DFT results

| Crystal | Space group | Case | observed | Functional | E_form [eV atom⁻¹] |
|---|---|---|---|---|---|
| AlPO4 | P21 | - | AlPO4 (phase not stated): formation enthalpy = -1733.8 kJ/mol (single crystal, 298 K) | r²SCAN | -2.85 |
| tetragonal silicon disulfide | I-42d | spin polarization neglected | SiS2 (Ibam): formation enthalpy = -250.6 kJ/mol (298 K) | r²SCAN | -0.74 |
| InMgO2 | R-3m | - | - | r²SCAN | -2.04 |
| Be17Cr2 | R-3m | - | - | r²SCAN | -0.07 |
| VLiO2 | C2/m | - | - | r²SCAN+U | -2.48 |
| Pb2NiHo | Cmcm | spin polarization neglected | - | r²SCAN | -0.19 |
| Ag3ZrNbS5 | P1 | - | - | r²SCAN+rVV10 | -0.93 |
| PtTa6 | R-3m | - | - | r²SCAN | -0.20 |
| InSbSiSe5 | P-1 | - | - | r²SCAN+rVV10 | -0.48 |
| OsPdS3 | P-1 | - | - | r²SCAN+rVV10 | -0.43 |
| CdNa4OF4 | P4/mmm | - | - | r²SCAN | -2.60 |
| Hf2Si3Bi2 | P21/m | - | - | r²SCAN+rVV10 | -0.23 |
| NbV2As3 | P-6m2 | - | - | r²SCAN | -0.69 |
| Be12Sb4O21 | Cmc21 | - | - | r²SCAN | -2.44 |
| copper metaborate | P42/mcm | - | - | r²SCAN+U | -2.03 |
| ZrMoO4 | P21/c | - | - | r²SCAN | -2.88 |